Calculated properties

formula, functional, reaction barrier measured from the adsorbed reactant [eV]
reaction NiO(EtCp)* → Ni(EtCp)* + O* on Ni(111), RPBE//rev-vdW-DF2, 0.17